Simulation summary

Compound, Space group, System, Functional, Remark, Result, experiment
ordered Ga₀.₈Al₀.₂P, Cm, -, DFT (PBEsol), doubtful: it includes the strain energy of another functional's geometry, formation enthalpy -0.5 eV/atom, -
WTiCN, P3m1, -3% uniaxial strain along [0001], DFT (PBEsol), -, DOS within ~0.2 eV of E_F 0.526 states/eV per atom; average electron speed at the Fermi level 2.438 10⁵ m/s; highest spin moment of any atom 0.000 Bohr magnetons; strain energy 22.48 meV per atom; tension-positive uniaxial stress -24.51 GPa, -
Sr2TiSnO6, P4/mmm, -, DFT (PBE), -, calculated direct band gap 3.087 eV, -
SnIn₆Au₂, P-3m1, P3m1 order with 33% unlike pairs, DFT (PBEsol), -, formation enthalpy -0.1 eV/atom, -
InAlAsSb, P3m1, -, PET-OMat-S (machine-learned potential), -, bulk modulus B 49 GPa, -
BiInS₂, P3m1, -, hybrid DFT (HSE06), -, calculated VBM–CBM gap 1.5 eV, -
ordered In₀.₇₅Ga₀.₂₅P, Amm2, -1.5% biaxial strain in the (001) plane, PET-MAD-S 1.6 (machine-learned potential), -, "strain energy 3.210 meV per atom; average in-plane normal stress (+ tensile, − compressive) -1.432 GPa", -
VKH₃, Pm-3m, -, DFT (r2SCAN), doubtful, m_e* 1.21 m₀, -
wurtzite SiGe, P63mc, -, DFT (r2SCAN), -, lattice constant a 3.914 Å; cell length c 6.467 Å; volumetric mass density 3.899 g cm⁻³; mean nearest-neighbour (NN) spacing 2.402 Å; minimum first-shell coordination distance d_min of Ge 2.402 Å; largest Ge–ligand distance in the first coordination shell 2.419 Å, -
Zn₂CdO₃, Imm2, -1.5% biaxial strain in the (001) plane, DFT (PBEsol), -, lattice constant a 3.252 Å; lattice parameter b 9.864 Å; cell length c 4.841 Å; volumetric mass density 6.228 g cm⁻³; mean nearest-neighbour (NN) spacing 1.996 Å; minimum first-shell coordination distance d_min of Zn 1.953 Å, -
ordered Ta₀.₅Nb₀.₅As₀.₅P₀.₅, Imm2, -3.6% biaxial strain in the (010) plane, DFT (r2SCAN), -, "DOS within ~0.2 eV of E_F 0.142 states/eV per atom; strain energy 41.34 meV per atom; average in-plane normal stress (+ tensile, − compressive) -11.35 GPa", -
Ga2Al2GeO8, C2/m, on the lattice of Ga2Al2SiO8, DFT (r2SCAN), -, minimum optical phonon frequency ω_min at the Γ point (imaginary modes negative) 157.2 cm-1; mean clamped-ion dielectric constant 3.245; direction-averaged n(0) 1.802, -
monoclinic aluminum orthoniobate, -, +0.5% uniaxial strain along [100], RPBE, doubtful, direction-averaged hole mass m_h (harmonic mean) 3.193 m₀, -
Mg₂Ag₂CS, P4mm, on the lattice of Na2Mg2CS, WC, -, direction-averaged hole mass m_h (harmonic mean) 0.321 m₀, -
Ga₃As₂Sb, Imm2, -1% biaxial strain in the (100) plane, HSE06@PBE, -, calculated VBM–CBM gap 0.9 eV, -
ordered CoNiSi₀.₅Ge₁.₅, Pm, -, SevenNet-l3i5 (machine-learned potential), -, formation enthalpy -0.3 eV/atom, -
ordered MoS₀.₅Se₁.₅, P-3m1, +1.5% biaxial strain in the (0001) plane, PBE+D3(BJ), -, m_e* 0.66 m₀, -
Ga3Al2BN6, P3m1, -, DFT (PBE), -, lattice constant a 3.095 Å; cell length c 15.12 Å; volumetric mass density 4.737 g cm⁻³; mean nearest-neighbour (NN) spacing 1.838 Å, -
ordered W₀.₅Mo₀.₅Te₂, -, "nanosheet, -0.8% biaxial strain in its plane", DFT-LDA, -, minimum optical phonon frequency ω_min at the Γ point (imaginary modes negative) 76.55 cm-1, -
ZrHf₂Sc, Pmm2, -, DFT (PBEsol), -, DOS within ~0.2 eV of E_F 0.791 states/eV per atom; average electron speed at the Fermi level 2.727 10⁵ m/s, -
anatase-type tin(IV) oxide, -, -, GW (G₀W₀@PBE), -, calculated VBM–CBM gap 2.7 eV, SnO2 (P42/mnm): band gap = 3.5 eV (n-type electrode)
W₃Nb₂C₂N₃, Pm, +1% biaxial strain in the (010) plane, DFT-LDA, -, "DOS within ~0.2 eV of E_F 0.174 states/eV per atom; average in-plane normal stress (+ tensile, − compressive) 8.143 GPa", -
TaNbN2, P2/m, at 6 GPa, PET-OMAD-S (machine-learned potential), -, mean atomic volume 10 Å^3/atom, -
Sn₂ZnNa₆, C2/m, +2.4% biaxial strain in the (010) plane, optB88-vdW, -, DOS within ~0.2 eV of E_F 0.117 states/eV per atom, -